{"formula": "SrPt₂Zn", "sg": "R3̄m", "xc": "r2SCAN meta-GGA", "zz component of the Pt electric-field-gradient tensor in its principal axis system [×10²¹ V/m²]": -28.6, "ηQ(Pt)": 0.22}
{"formula": "FeCrIrO6", "sg": "P-31c", "xc": "r²SCAN+U", "zz component of the Ir electric-field-gradient tensor in its principal axis system [×10²¹ V/m²]": 1.92, "ηQ(Ir)": 0.00, "size of the Ir NMR quadrupolar coupling CQ [MHz]": 37.9, "highest ν_NQR(Ir) [MHz]": 19.0}
{"formula": "Rh₆PtCu", "sg": "C2/m", "xc": "r2SCAN meta-GGA", "zz component of the Pt electric-field-gradient tensor in its principal axis system [×10²¹ V/m²]": -4.62, "ηQ(Pt)": 0.33}
{"formula": "Y₃Au₂In", "sg": "P4/mmm", "xc": "r2SCAN meta-GGA", "zz component of the Au electric-field-gradient tensor in its principal axis system [×10²¹ V/m²]": 3.54, "ηQ(Au)": 0.00, "size of the Au NMR quadrupolar coupling CQ [MHz]": 46.8, "highest ν_NQR(Au) [MHz]": 23.4}
{"formula": "La₈Ir₃AsTe₄", "sg": "R3̄m", "xc": "r²SCAN+rVV10", "zz component of the Ir electric-field-gradient tensor in its principal axis system [×10²¹ V/m²]": -12.2, "ηQ(Ir)": 0.42, "size of the Ir NMR quadrupolar coupling CQ [MHz]": 240, "highest ν_NQR(Ir) [MHz]": 123}
{"formula": "platinum dialuminide", "sg": "Pnma", "xc": "r2SCAN meta-GGA", "zz component of the Pt electric-field-gradient tensor in its principal axis system [×10²¹ V/m²]": 24.5, "ηQ(Pt)": 0.27}
{"formula": "Ni₂IrGa₃", "sg": "P4/mmm", "xc": "r2SCAN meta-GGA", "zz component of the Ir electric-field-gradient tensor in its principal axis system [×10²¹ V/m²]": 4.66, "ηQ(Ir)": 0.00}
{"formula": "NdAuSb", "sg": "P6₃/mmc", "xc": "r2SCAN meta-GGA", "zz component of the Au electric-field-gradient tensor in its principal axis system [×10²¹ V/m²]": -5.24, "ηQ(Au)": 0.00, "size of the Au NMR quadrupolar coupling CQ [MHz]": 69.3, "highest ν_NQR(Au) [MHz]": 34.6}
{"formula": "LaAuGa2", "sg": "Cmcm", "xc": "r2SCAN meta-GGA", "zz component of the Au electric-field-gradient tensor in its principal axis system [×10²¹ V/m²]": 2.41, "ηQ(Au)": 0.71}
{"formula": "Hg₃BeTe₄", "sg": "P4̄3m", "xc": "r²SCAN+rVV10", "zz component of the Hg electric-field-gradient tensor in its principal axis system [×10²¹ V/m²]": 11.5, "ηQ(Hg)": 0.00, "size of the Hg NMR quadrupolar coupling CQ [MHz]": 108, "highest ν_NQR(Hg) [MHz]": 54.0}
{"formula": "HgI2Cl8", "sg": "C2/c", "xc": "r²SCAN+rVV10", "zz component of the Hg electric-field-gradient tensor in its principal axis system [×10²¹ V/m²]": -32.2, "ηQ(Hg)": 0.02, "size of the Hg NMR quadrupolar coupling CQ [MHz]": 301, "highest ν_NQR(Hg) [MHz]": 151}
{"formula": "La₃Mg₃Pd₂Pt", "sg": "P6̄2m", "xc": "r2SCAN meta-GGA", "zz component of the Pt electric-field-gradient tensor in its principal axis system [×10²¹ V/m²]": 4.85, "ηQ(Pt)": 0.00}
{"formula": "Ca₁₂AuZn₆", "sg": "Im3̄", "xc": "r2SCAN meta-GGA", "zz component of the Ca electric-field-gradient tensor in its principal axis system [×10²¹ V/m²]": 1.47, "ηQ(Ca)": 0.52, "size of the Ca NMR quadrupolar coupling CQ [MHz]": 1.45, "highest ν_NQR(Ca) [MHz]": 0.303, "zz component of the Zn electric-field-gradient tensor in its principal axis system [×10²¹ V/m²]": 3.54, "ηQ(Zn)": 0.99}
{"formula": "SrNi₂Ir", "sg": "R3̄m", "xc": "r2SCAN meta-GGA", "zz component of the Ir electric-field-gradient tensor in its principal axis system [×10²¹ V/m²]": 14.2, "ηQ(Ir)": 0.00, "size of the Ir NMR quadrupolar coupling CQ [MHz]": 279, "highest ν_NQR(Ir) [MHz]": 140}
{"formula": "MgAuZn", "sg": "Cmcm", "xc": "r2SCAN meta-GGA", "zz component of the Au electric-field-gradient tensor in its principal axis system [×10²¹ V/m²]": 6.48, "ηQ(Au)": 0.92}
{"formula": "MgPdAuZn", "sg": "Pmmm", "xc": "r2SCAN meta-GGA", "zz component of the Au electric-field-gradient tensor in its principal axis system [×10²¹ V/m²]": 13.6, "ηQ(Au)": 0.33, "size of the Au NMR quadrupolar coupling CQ [MHz]": 180, "highest ν_NQR(Au) [MHz]": 91.5}
{"formula": "Y₂IrAu₃Al₄", "sg": "P4̄m2", "xc": "r2SCAN meta-GGA", "zz component of the Ir electric-field-gradient tensor in its principal axis system [×10²¹ V/m²]": -16.0, "ηQ(Ir)": 0.00, "size of the Ir NMR quadrupolar coupling CQ [MHz]": 316, "highest ν_NQR(Ir) [MHz]": 158}
{"formula": "Sc₅Co₄Ir", "sg": "P4/mmm", "xc": "r2SCAN meta-GGA", "zz component of the Ir electric-field-gradient tensor in its principal axis system [×10²¹ V/m²]": -5.38, "ηQ(Ir)": 0.00, "size of the Ir NMR quadrupolar coupling CQ [MHz]": 106, "highest ν_NQR(Ir) [MHz]": 53.0}
{"formula": "Hf₂ZrIr₂In₃", "sg": "Amm2", "xc": "r2SCAN meta-GGA", "zz component of the Ir electric-field-gradient tensor in its principal axis system [×10²¹ V/m²]": 23.5, "ηQ(Ir)": 0.06, "size of the Ir NMR quadrupolar coupling CQ [MHz]": 464, "highest ν_NQR(Ir) [MHz]": 232}
{"formula": "Hg₂SnBr₂", "sg": "R3̄m", "xc": "r²SCAN+rVV10", "zz component of the Hg electric-field-gradient tensor in its principal axis system [×10²¹ V/m²]": -2.76, "ηQ(Hg)": 0.00, "size of the Hg NMR quadrupolar coupling CQ [MHz]": 25.8, "highest ν_NQR(Hg) [MHz]": 12.9}
{"formula": "PdPtBi₄", "sg": "P2₁/c", "xc": "r²SCAN+rVV10", "zz component of the Pd electric-field-gradient tensor in its principal axis system [×10²¹ V/m²]": -0.83, "ηQ(Pd)": 0.61, "size of the Pd NMR quadrupolar coupling CQ [MHz]": 13.3, "highest ν_NQR(Pd) [MHz]": 3.76, "zz component of the Pt electric-field-gradient tensor in its principal axis system [×10²¹ V/m²]": -2.87, "ηQ(Pt)": 0.57}
{"formula": "RbHg₃F₉", "sg": "P6/mmm", "xc": "r2SCAN meta-GGA", "zz component of the Hg electric-field-gradient tensor in its principal axis system [×10²¹ V/m²]": -6.79, "ηQ(Hg)": 0.78}
{"formula": "Ba₂SrCaNi", "sg": "P4/mmm", "xc": "r2SCAN meta-GGA", "zz component of the Ba electric-field-gradient tensor in its principal axis system [×10²¹ V/m²]": -6.03, "ηQ(Ba)": 0.92, "size of the Ba NMR quadrupolar coupling CQ [MHz]": 34.4, "highest ν_NQR(Ba) [MHz]": 19.5, "zz component of the Sr electric-field-gradient tensor in its principal axis system [×10²¹ V/m²]": 1.07, "ηQ(Sr)": 0.00}
{"formula": "Ba₂IrCu", "sg": "Amm2", "xc": "r2SCAN meta-GGA", "zz component of the Ir electric-field-gradient tensor in its principal axis system [×10²¹ V/m²]": -23.3, "ηQ(Ir)": 0.60, "size of the Ir NMR quadrupolar coupling CQ [MHz]": 459, "highest ν_NQR(Ir) [MHz]": 243}